With DFT (r2SCAN), we obtain for K2GdF5 (space group Pnma) a size of the Gd NMR quadrupolar coupling CQ of 329 MHz and a max. NQR freq. (Gd) of 171 MHz.

Calculations on EuAl2As2O7 (space group R32) with DFT (r2SCAN) yield a size of the Al NMR quadrupolar coupling CQ of 5.49 MHz, a max. NQR freq. (Al) of 1.65 MHz, a Vzz at the As nucleus of -26.0 ×10²¹ V/m², an EFG asymmetry (As) of 0.00, a size of the As NMR quadrupolar coupling CQ of 196 MHz and a max. NQR freq. (As) of 97.9 MHz.

Calculations on Hf3Ni2CuAl3 (space group P-62m) with DFT (r2SCAN) yield a size of the Ni NMR quadrupolar coupling CQ of 9.62 MHz, a max. NQR freq. (Ni) of 4.81 MHz, a Vzz at the Cu nucleus of 1.44 ×10²¹ V/m², an EFG asymmetry (Cu) of 0.00, a size of the Cu NMR quadrupolar coupling CQ of 7.69 MHz and a max. NQR freq. (Cu) of 3.84 MHz.

With DFT (r2SCAN), we obtain for ordered Ba0.5Sr0.5ZnGe (space group P-3m1) a size of the Sr NMR quadrupolar coupling CQ of 6.00 MHz, a max. NQR freq. (Sr) of 1.00 MHz, a Vzz at the Zn nucleus of 10.8 ×10²¹ V/m², an EFG asymmetry (Zn) of 0.00, a size of the Zn NMR quadrupolar coupling CQ of 31.7 MHz and a max. NQR freq. (Zn) of 9.52 MHz.